We ran r2SCAN meta-GGA on Ni7O8 (Fm-3m) and found that its density ρ is 6.36 g/cm^3, its formation energy with respect to competing phases is -10 meV/atom and its cohesive energy is 4.84 eV atom⁻¹.
When MnPt (P4/mmm) is calculated with r2SCAN meta-GGA, the density ρ is 14.11 g/cm^3, the formation energy with respect to competing phases is -173 meV/atom, the cohesive energy is 5.21 eV atom⁻¹ and the electronic DOS g(E_F) is 0.09 per eV per atom.
When As24B22BeGe (P-42m) is calculated with r2SCAN+rVV10, the density ρ is 5.21 g/cm^3, the formation energy with respect to competing phases is 35 meV/atom and the cohesive energy is 4.68 eV atom⁻¹.
When Au3Zr (Pmmn) is calculated with r2SCAN+rVV10, the density ρ is 15.73 g/cm^3, the formation energy with respect to competing phases is -20 meV/atom, the cohesive energy is 4.91 eV atom⁻¹ and the electronic DOS g(E_F) is 0.485 per eV per atom.
When Hg3MoO4 (P2/c) is calculated with r2SCAN+rVV10, the density ρ is 8.00 g/cm^3, the formation energy with respect to competing phases is 89 meV/atom and the cohesive energy is 3.59 eV atom⁻¹.
When NiTh2Te6 (Pm) is calculated with r2SCAN meta-GGA, the density ρ is 7.65 g/cm^3, the formation energy with respect to competing phases is 71 meV/atom, the cohesive energy is 4.32 eV atom⁻¹ and the electronic DOS g(E_F) is 0.24 per eV per atom.
We ran r2SCAN meta-GGA on ThMo6S8 (R-3) and found that its density ρ is 6.42 g/cm^3, its formation energy with respect to competing phases is -29 meV/atom and its cohesive energy is 5.33 eV atom⁻¹.
When AlCu2ITe2 (I-4m2) is calculated with r2SCAN meta-GGA, the density ρ is 5.41 g/cm^3, the formation energy with respect to competing phases is 42 meV/atom and the cohesive energy is 3.21 eV atom⁻¹.
When B20 CoSi (P213) is calculated with r2SCAN meta-GGA, the density ρ is 6.86 g/cm^3, the formation energy with respect to competing phases is -104 meV/atom, the cohesive energy is 5.18 eV atom⁻¹ and the electronic DOS g(E_F) is 0.14 per eV per atom. Experimentally, it has a density of 6.506 g/cm³ (FeSi type).
When Fe2Ru2AlSi3 (Pn-3m) is calculated with r2SCAN meta-GGA, the density ρ is 7.67 g/cm^3, the cohesive energy is 5.39 eV atom⁻¹ and the electronic DOS g(E_F) is 0.183 per eV per atom.
We ran r2SCAN+rVV10 on WSbOF9 (P4/n) and found that its density ρ is 5.16 g/cm^3, its formation energy with respect to competing phases is -4 meV/atom and its cohesive energy is 4.47 eV atom⁻¹.
When TiTa2B3 (Cmcm) is calculated with r2SCAN+D4, the density ρ is 11.21 g/cm^3, the formation energy with respect to competing phases is -7 meV/atom and the electronic DOS g(E_F) is 0.27 per eV per atom.
When InScSe2 (R-3m) is calculated with r2SCAN+rVV10, the density ρ is 5.27 g/cm^3, the formation energy with respect to competing phases is 36 meV/atom and the cohesive energy is 4.43 eV atom⁻¹.
When Be13Cu2Te14 (R3m) is calculated with r2SCAN+rVV10, the density ρ is 5.22 g/cm^3, the formation energy with respect to competing phases is 27 meV/atom and the cohesive energy is 3.63 eV atom⁻¹.
We ran r2SCAN+rVV10 on 2H-SeZn and found that its density ρ is 5.34 g/cm^3, its formation energy with respect to competing phases is -490 meV/atom and its cohesive energy is 3.02 eV atom⁻¹. Experiment gives it a density of 5.26 g/cm³ (wurtzite, 300 K). Experiment gives SeZn (F-43m) a cohesive energy of 119.2 kcal/mol (atomization energy per formula unit).
We ran r2SCAN meta-GGA on MnCoP8 (P-1) and found that its density ρ is 4.12 g/cm^3, its formation energy with respect to competing phases is 84 meV/atom, its cohesive energy is 3.80 eV atom⁻¹ and its electronic DOS g(E_F) is 0.10 per eV per atom.